Calculated properties

1. trigonal GeO2(10-11)/SiO2(100) [P41212] interface: r2SCAN+rVV10 closest atomic contact across the interface 1.61 angstrom
2. Ti(0001)/Nd2O2S(0001) interface: r2SCAN+rVV10 closest atomic contact across the interface 1.93 angstrom, interface dipole potential step ΔV 2.19 eV
3. NiSb2(010)/Cu2SiSe3(010) interface: r2SCAN+rVV10 closest atomic contact across the interface 2.52 angstrom, interface dipole potential step ΔV -0.339 eV
4. Au(100)/AgInSe2(110) interface: r2SCAN+rVV10 closest atomic contact across the interface 2.53 angstrom, interface dipole potential step ΔV 0.0486 eV
5. SrZnF4(001)/Cu3NbS4(100) interface: r2SCAN+rVV10 closest atomic contact across the interface 2.04 angstrom
6. Ru(10-10)/Ag2BaS2(10-11) interface: r2SCAN+rVV10 closest atomic contact across the interface 2.40 angstrom, interface dipole potential step ΔV 2.09 eV
7. Al(100)/Cu2HgSiTe4(001) interface: r2SCAN+rVV10 closest atomic contact across the interface 2.51 angstrom, interface dipole potential step ΔV 0.0226 eV
8. LaRh2(110)/Ba2ZnBi2(011) interface: r2SCAN+rVV10 closest atomic contact across the interface 2.53 angstrom, interface dipole potential step ΔV 0.246 eV
9. LiPb(11-20)/Cu2CdSiTe4(110) interface: r2SCAN+rVV10 closest atomic contact across the interface 2.69 angstrom, interface dipole potential step ΔV -1.22 eV
10. NbGe2(10-10)/CaHI(001) interface: r2SCAN+rVV10 closest atomic contact across the interface 3.07 angstrom, interface dipole potential step ΔV 0.399 eV
11. P63/mmc Nb4AlC3(0001) on R-3m GeSb2Te4(0001), fit 2: r2SCAN+rVV10 closest atomic contact across the interface 2.75 angstrom, interface dipole potential step ΔV 0.436 eV
12. Nb3Si2(100)/Te2SO7(010) interface: r2SCAN+rVV10 closest atomic contact across the interface 2.11 angstrom, interface dipole potential step ΔV -2.80 eV